Computed values

Compound; System; Functional; Remark; Result
near-interface indium vacancy at the Al2O3/In0.5Ga0.5As(001) interface with cation termination; at a depth of 0.3 Å in In0.5Ga0.5As from interface 2 with Al2O3, bottom In0.5Ga0.5As(001) face with cation termination, site with bonds to 2 As and 3 O; HSE06; "one site in one model; one charge is only metastable; the defect moves or rebonds away from this site; includes a wider rearrangement of the stack; not converged with the cell's size; this method missed its lab check; includes rebonding"; "vertical level above valence band of In0.5Ga0.5As (charge +2 to +1) 0.24 eV; relaxation energy after the vertical transition (charge +2 to +1) 0.90 eV; mass-weighted displacement ΔQ between the charge states (+2/+1) 14.0 amu^½ Å"
As vacancy near the interface of pseudomorphic In0.5Al0.5As on In0.5Ga0.5As(001); 5.1 Å from interface 1 on the In0.5Al0.5As side, at a site with 2 Al and 2 In nearest neighbours; HSE06; "one site in one model; one charge is only metastable; this method missed its lab check; includes rebonding"; "vertical level above valence band of In0.5Ga0.5As (charge 0 to -1) 1.16 eV; relaxation energy after the vertical transition (charge 0 to -1) 0.50 eV; vertical level above valence band of In0.5Ga0.5As (charge -1 to 0) 0.11 eV; relaxation energy after the vertical transition (charge -1 to 0) 0.55 eV; mass-weighted displacement ΔQ between the charge states (0/-1) 11.5 amu^½ Å"